DFT results

Q: What does r2SCAN give for SrMg2Sn2 (space group I4/mmm, tetragonal)?
A: The c-axis resistivity scaling figure of merit (ρ_0λ) is 40.22 10⁻¹⁶ Ω m².

Task: estimate the HSE06 result for TiNbCoSi2 (space group I-4m2).
Answer: softest optical mode frequency at q = 0 (negative if unstable) 96.08 cm-1